Calculated properties

Calculations on tetragonal YOF [P4/nmm] (at 300 K) with DFT-r2SCAN yield a percentage ratio of third-order to harmonic forces under classical thermal sampling of 14, a four-phonon share of heat-carrying phonon scattering in per cent of 9 and a coherence contribution to lattice thermal conductivity in percent of 9.